Simulation summary

hexagonal Ni₆Zn₂Ge (P-62m), (10-10) face, t_film = 5.9 Å by GGA-PBEsol → surface energy 2.02 J/m2
cubic VIrAl₂ (Fm-3m), (1 1 0) face, t_film = 4.3 Å by HLE17 → net magnetic moment 0.82 μB/atom